Simulation summary

1. CuMg2O2F [R-3m, rhombohedral]: r²SCAN net magnetic moment 0.00 μB/atom
2. RaSeS [Fmmm, orthorhombic]: r²SCAN+rVV10 net magnetic moment 0.00 μB/atom
3. AcTiRh [P4/nmm, tetragonal]: r²SCAN net magnetic moment 0.00 μB/atom
4. CaLuO(BO3) [Pnma]: r²SCAN+rVV10 net magnetic moment 0.00 μB/atom
5. NaNbO2 [P63/mmc, hexagonal]: r²SCAN net magnetic moment 0.00 μB/atom
6. GdBrCl2 [C2/m, monoclinic]: r²SCAN+rVV10 net magnetic moment 0.00 μB/atom
7. Rh4Ir5Au [P4mm, tetragonal]: GGA-PBEsol net magnetic moment 0.00 μB/atom
8. Rh6AgGe3As [P-6m2, hexagonal]: r²SCAN net magnetic moment 0.00 μB/atom